Computed values

a free-standing (101) slab of tetragonal (P42/nmc) HfO$_2$ with 6 cation layers (indices referred to a 3.6 × 3.6 × 5.2 Å cell, clean surfaces, 2 La substituting for Hf and 1 O vacancy per 45 Å² surface cell, dopants in the top cation layer) was studied in r2SCAN on r2SCAN+rVV10 geometries (remark: the same calculation in r2SCAN+rVV10 missed its lab check; the doped film is only metastable; includes the doped film's leaving its phase with the dopants in the middle), where its segregation energy from the film's middle (negative if favorable) equals -0.545 eV per La.